compound	symmetry	case	method	remark	result
HgGa2Se3Te	P1	Li substituting for Hg, 1 in 5	r²SCAN+D3(BJ)-ATM	doubtful: it includes the strain energy of another functional's geometry	substitutional energy -0.89 eV
ordered Mg₀.₅Cd₀.₂₅Zn₀.₂₅Te	R3m	-	mBEEF	-	hole effective mass (harmonic mean over directions) 0.358 m_0
ordered Zr₀.₅Ti₀.₅AsTe	Imm2	-	GGA-PBEsol	without LO-TO splitting	highest Γ-point phonon frequency 287 cm-1
ordered Hf₀.₅Zr₀.₂₅Ti₀.₂₅N	P4/mmm	Nb(Zr), 1 in every 4 substituted	r²SCAN	-	unit-cell edge length a 4.473 Å; c-axis lattice parameter 4.474 Å; mean dopant-site bond length (CN = 6) 2.239 Å; volumetric strain based on volume per atom -0.783 %